{"compound": "4H-SiC", "system": "(B_C–N_C) defect complex, 4H polytype, charge +1, spin 1/2, on the hexagonal site of C and the quasi-cubic site of C, about C1 symmetry, nucleus: B with 4 Si at 1.92 to 2.00 Å, part of the defect and with the most spin", "method": "HSE06", "remark": "in a test radical the isotropic part was over 25% off the all-electron value", "isotropic ¹¹B hyperfine coupling a [MHz]": 8.26, "axial ¹¹B hyperfine coupling b (A∥ = a + 2b) [MHz]": 23.1}
{"compound": "BN", "space_group": "F-43m", "system": "H_i center, charge 0, spin 1/2, about C3v symmetry, nucleus: B with 1 H at 1.31 Å and 3 N at 1.51 Å, with the most spin", "method": "r2SCAN on HSE06 geometries", "remark": "in a test radical the isotropic part was over 25% off the all-electron value", "isotropic ¹¹B hyperfine coupling a [MHz]": 98.2, "axial ¹¹B hyperfine coupling b (A∥ = a + 2b) [MHz]": 49.4}
{"compound": "α-quartz SiO2", "system": "(Al_Si–B_Si) defect complex, charge -1, spin 1/2, about C1 symmetry, nucleus: B with 4 O at 1.43 to 1.53 Å, part of the defect, 1.53 Å from the atom with the most spin", "method": "DD-PBE0 on HSE06 geometries", "remark": "HSE06, which gave the structure, may spread the hole too far", "isotropic ¹¹B hyperfine coupling a [MHz]": -17.5, "axial ¹¹B hyperfine coupling b (A∥ = a + 2b) [MHz]": 3.58, "quadrupole coupling eQVzz/h of ¹¹B [MHz]": 1.10, "net spin on the atom (in its Voronoi cell) [electrons]": -0.013}
{"compound": "diamond cubic Si", "system": "(Au_Si–B_Si) defect complex, charge +1, spin 1/2, about C3v symmetry, nucleus: B with 3 Si at 2.06 Å and 1 Au at 2.23 Å, part of the defect and with the most spin", "method": "DD-PBE0 on HSE06 geometries", "remark": "sensitive to the k-mesh", "isotropic ¹¹B hyperfine coupling a [MHz]": 18.1, "axial ¹¹B hyperfine coupling b (A∥ = a + 2b) [MHz]": 15.0, "quadrupole coupling eQVzz/h of ¹¹B [MHz]": 0.61, "net spin on the atom (in its Voronoi cell) [electrons]": 0.244}